Computed values

formula & symmetry & functional & result \\
\hline
La2AlSi & #11 & r2SCAN & mean Bader atomic volume of lanthanum 26.8 Å^3; mean Bader atomic volume of aluminum 24.5 Å^3; mean Bader atomic volume of silicon 33.3 Å^3 \\
Ce2NiSe4 & P21/m & r2SCAN & mean Bader atomic volume of cerium 20.6 Å^3; mean Bader atomic volume of nickel 13.1 Å^3; mean Bader atomic volume of selenium 28.1 Å^3 \\
Cs2PaNpSe4 & #10 & r2SCAN+rVV10 & mean Bader atomic volume of cesium 37.1 Å^3; mean Bader atomic volume of protactinium 22.7 Å^3; mean Bader atomic volume of neptunium 22.8 Å^3; mean Bader atomic volume of selenium 36.0 Å^3 \\
Tl2RuW3O12 & #12 & r2SCAN & mean Bader atomic volume of thallium 33.0 Å^3; mean Bader atomic volume of ruthenium 10.4 Å^3; mean Bader atomic volume of tungsten 8.6 Å^3; mean Bader atomic volume of oxygen 13.9 Å^3 \\
CrAs2F & #2 & r2SCAN & mean Bader atomic volume of chromium 11.5 Å^3; mean Bader atomic volume of arsenic 24.7 Å^3; mean Bader atomic volume of fluorine 12.6 Å^3 \\
Sr4ZnSn & #2 & r2SCAN & mean Bader atomic volume of strontium 29.6 Å^3; mean Bader atomic volume of zinc 50.1 Å^3; mean Bader atomic volume of tin 70.8 Å^3 \\
SrLaPd & #12 & r2SCAN & mean Bader atomic volume of strontium 27.1 Å^3; mean Bader atomic volume of lanthanum 36.7 Å^3; mean Bader atomic volume of palladium 36.4 Å^3 \\
LiUPuSe4 & #74 & r2SCAN+rVV10 & mean Bader atomic volume of lithium 4.4 Å^3; mean Bader atomic volume of uranium 20.9 Å^3; mean Bader atomic volume of plutonium 21.3 Å^3; mean Bader atomic volume of selenium 39.1 Å^3 \\